First-principles data

KNO<sub>3</sub>-III, Sr at the K position, on 1 of 7 sublattice sites | DFT (PBE) (remark: doubtful) | cell spin magnetic moment 0.469 μ_B | maximum local spin moment 0.044 μ_B
Na6SiTe (space group P-6m2), (11-20) surface, 5.3 Å film | DFT (PBE) | mean distance to the closest neighbouring atom 2.994 Å | film thickness measured between the outermost atomic centers 3.519 Å | shortest interatomic distance 2.919 Å
RuNiSi2 (space group P4/mmm) | DFT (PBEsol) | unit-cell edge length a 2.908 Å | lattice parameter c 5.511 Å | density ρ 7.693 g/cm3 | mean distance to the closest neighbouring atom 2.453 Å | shortest interatomic distance 2.430 Å
InGaSTe (space group C2, monoclinic) | PET-OMAD-S (machine-learned potential) | mean atomic volume 26.2 Å3/atom